Calculated properties

formula, case, method, result
sixth transition state in the aqueous cleavage of the Si-N bond of Si(CH3)(NH2)2-NHSiH3 (a cluster model of SiCN) by two HF, "3 further explicit waters, etchant at 1 mol/L, its parts already together, associative path; at this point: Si-N breaks", ωB97M-V/SMD//B3LYP-D4, Wiberg bond index of the Si–N bond to the leaving group 0.17; IAO net charge q(Si) of the central atom 1.77 e; IAO partial charge of the leaving nitrogen atom -0.97 e
the third intermediate in the aqueous cleavage of the Si-N bond of Si(NH2)2(OH)-NH2 (a cluster model of silicon nitride) by acid hydrolysis with H3O⁺, "3 further explicit waters, etchant at 1 mol/L, associative path; at this point: adduct", ωB97M-V/SMD//B3LYP-D4, Wiberg bond index of the Si–N bond to the leaving group 0.46; IAO net charge q(Si) of the central atom 1.80 e; IAO partial charge of the leaving nitrogen atom -0.77 e
fourth intermediate in the aqueous cleavage of the Si-N bond of Si(NHSiH3)(NH2)2-NH2 (a cluster model of silicon nitride) by acid hydrolysis with H3O⁺, "3 further explicit waters, etchant at 1 mol/L, associative path; at this point: adduct", ωB97M-V/SMD//B3LYP-D4, Wiberg bond index of the Si–N bond to the leaving group 0.43; IAO net charge q(Si) of the central atom 1.74 e; IAO partial charge of the leaving nitrogen atom -0.76 e; Wiberg bond index of the newly formed Si–O bond 0.74
"SiF3-N(SiH3)2 + F⁻ in water, first intermediate of Si-N bond cleavage (cluster model of silicon nitride)", "6 further explicit waters, etchant at 1 mol/L, associative path; at this point: adduct", ωB97M-V/SMD//B3LYP-D4, Wiberg bond index of the Si–N bond to the leaving group 0.75; IAO net charge q(Si) of the central atom 1.98 e; IAO partial charge of the leaving nitrogen atom -1.33 e